Simulation summary

- otherwise H-covered Si(001)-2×1, reaction Cl* + H* → HCl(g) (recombinative desorption; both atoms leave one Ge atom) with both atoms from the first of two neighbouring top atoms that aren't dimerised (GeH-Cl and GeH-H), 2.36 nm² cell: r²SCAN+rVV10 H-Cl distance at the transition state (a bond that the reaction forms) 1.56 Å, Ge-H distance at the transition state (a bond that the reaction breaks) 1.71 Å, Ge-Cl distance at the transition state (a bond that the reaction breaks) 2.70 Å, lower bound on the transition state's imaginary frequency 630 cm-1
- Si0.5Ge0.5(100), with OH on each dimer's Si and H on its Ge, on alternate sides of the row, reaction O-H* + MoO2Cl2 → O-MoO2Cl* + HCl (first ligand exchange), 1.22 nm² supercell: r²SCAN+rVV10 (remark: one random arrangement of the alloy) H-Cl distance at the transition state (a bond that the reaction forms) 1.48 Å, Mo-O distance at the transition state (a bond that the reaction forms) 1.97 Å, O-H distance at the transition state (a bond that the reaction breaks) 1.28 Å, Mo-Cl distance at the transition state (a bond that the reaction breaks) 2.75 Å, lower bound on the transition state's imaginary frequency 623 cm-1
- amorphous HfO2 with 6.7 OH per nm², reaction O-H* + HfCl4 → O-HfCl3* + HCl, 1.19 nm² cell: r²SCAN+rVV10 (remark: one patch of a glass that a learned potential made) H-Cl distance at the transition state (a bond that the reaction forms) 1.43 Å, Hf-O distance at the transition state (a bond that the reaction forms) 1.88 Å, O-H distance at the transition state (a bond that the reaction breaks) 1.39 Å, Hf-Cl distance at the transition state (a bond that the reaction breaks) 2.79 Å, lower bound on the transition state's imaginary frequency 218 cm-1, zero-point correction to the transition-state energy (relative to the separated reactants) -0.06 eV
- dehydrated amorphous SiO2 with 1.4 free OH groups per nm² and strained, exposed Si atoms, reaction O-H* + HfCl4 → O-HfCl3* + HCl, surface cell area 1.45 nm²: r²SCAN+rVV10 (remark: one patch of a glass that a learned potential made; the slab has a lower form) H-Cl distance at the transition state (a bond that the reaction forms) 1.43 Å, Hf-O distance at the transition state (a bond that the reaction forms) 2.04 Å, O-H distance at the transition state (a bond that the reaction breaks) 1.39 Å, lower bound on the transition state's imaginary frequency 390 cm-1
- Cu2O(100) with 5.6 bridging OH per nm² (a model of copper's native oxide), reaction O-H* + WCl5 → O-WCl4* + HCl, 1.43 nm² cell: r²SCAN+rVV10 H-Cl distance at the transition state (a bond that the reaction forms) 1.42 Å, W-O distance at the transition state (a bond that the reaction forms) 1.96 Å, O-H distance at the transition state (a bond that the reaction breaks) 1.43 Å, W-Cl distance at the transition state (a bond that the reaction breaks) 2.69 Å, lower bound on the transition state's imaginary frequency 546 cm-1, zero-point correction to the transition-state energy (relative to the separated reactants) -0.15 eV
- hydroxylated α-Al2O3(0001), with 15.3 bridging OH per nm², reaction O-H* + ZrCl4 → O-ZrCl3* + HCl (first ligand exchange), 1.37 nm² cell: r²SCAN+rVV10 H-Cl distance at the transition state (a bond that the reaction forms) 1.39 Å, Zr-O distance at the transition state (a bond that the reaction forms) 2.28 Å, O-H distance at the transition state (a bond that the reaction breaks) 1.54 Å, Zr-Cl distance at the transition state (a bond that the reaction breaks) 2.94 Å, lower bound on the transition state's imaginary frequency 215 cm-1